DFT-LDA gives the (110) surface of TiRuCoAl in No. 216 (film 10.4 angstroms in thickness) a DOS near EF (about ±0.2 eV) of 0.571 states/eV per atom.

LDA+SOC gives the (10-10) surface of Mg6La2Ge3 in P-62m (21.3 Å film) a DOS near EF (about ±0.2 eV) of 0.324 states/eV per atom.